{"compound": "V₃CN₂", "space_group": "P3̄m1, trigonal", "method": "LDA", "density of states within about 0.4 eV of the Fermi level [states/eV per atom]": 0.721}
{"compound": "rhombohedral antimony", "system": "substitutional As dopant, 6.25% As substitution", "method": "r2SCAN+SOC", "remark": "doubtful: the k-mesh, or the interpolation on it, may be too coarse", "density of states within about 0.4 eV of the Fermi level [states/eV per atom]": 0.168}
{"compound": "ScMnNi2P2", "space_group": "Pmc21", "method": "PBE", "density of states within about 0.4 eV of the Fermi level [states/eV per atom]": 0.519, "spin polarisation near the Fermi level [%]": 0.38, "largest spin moment on one atom [μB]": 3.051}
{"compound": "ordered Sn₀.₂₅Si₀.₂₅Ge₀.₅", "space_group": "R3m, rhombohedral", "method": "r2SCAN", "density of states within about 0.4 eV of the Fermi level [states/eV per atom]": 0.053}
{"compound": "ordered NbAs₀.₅P₀.₅", "space_group": "Imm2, orthorhombic", "system": "Si incorporated on the As sublattice, 1/9 substitution", "method": "PBEsol", "density of states within about 0.4 eV of the Fermi level [states/eV per atom]": 0.362}
{"compound": "NbZrC₂", "space_group": "R3̄m, rhombohedral", "method": "PBEsol", "density of states within about 0.4 eV of the Fermi level [states/eV per atom]": 0.315}
{"compound": "TaTi3Si4", "space_group": "Pmmm", "system": "neutral Ti vacancy (site 1 of 3), 32-atom cell", "method": "PBE", "density of states within about 0.4 eV of the Fermi level [states/eV per atom]": 0.586}
{"compound": "Ni₃PtCo₂Si₆", "space_group": "Pm, monoclinic", "method": "r2SCAN", "density of states within about 0.4 eV of the Fermi level [states/eV per atom]": 0.258}
{"compound": "Al₈CoLu₂", "space_group": "Cmmm, orthorhombic", "method": "PBE", "density of states within about 0.4 eV of the Fermi level [states/eV per atom]": 0.305}
{"compound": "Sr3CuFe2O6", "space_group": "P4/mmm", "method": "PBEsol", "density of states within about 0.4 eV of the Fermi level [states/eV per atom]": 0.425, "spin polarisation near the Fermi level [%]": -58.76, "largest spin moment on one atom [μB]": 2.485}
{"compound": "TiPO₄ (titanium(III) phosphate)", "space_group": "Cmcm, orthorhombic", "system": "Ge incorporated on the P sublattice, 16.7% Ge substitution", "method": "PBE", "density of states within about 0.4 eV of the Fermi level [states/eV per atom]": 0.212}
{"compound": "Zr2AlAsTe2", "space_group": "P-4m2", "system": "Pb substituting for Al, 1 in 4", "method": "rSCAN", "density of states within about 0.4 eV of the Fermi level [states/eV per atom]": 0.265}
{"compound": "NbTaHf₂N₄", "space_group": "P3m1, trigonal", "system": "neutral antisite Ta on the Nb sublattice, 32-atom simulation cell", "method": "PBEsol", "density of states within about 0.4 eV of the Fermi level [states/eV per atom]": 0.266}
{"compound": "RuZr₂C", "space_group": "P6₃/mmc, hexagonal", "system": "neutral Ru self-interstitial, 32-atom simulation cell", "method": "r2SCAN", "density of states within about 0.4 eV of the Fermi level [states/eV per atom]": 0.621}
{"compound": "Zr6Co4GeSi5", "space_group": "Cm", "method": "LDA", "density of states within about 0.4 eV of the Fermi level [states/eV per atom]": 0.755}
{"compound": "ordered Ta₀.₄Nb₀.₆N", "space_group": "P6̄m2, hexagonal", "system": "Mo incorporated on the Ta sublattice, 1/8 substitution", "method": "PBE", "density of states within about 0.4 eV of the Fermi level [states/eV per atom]": 0.092}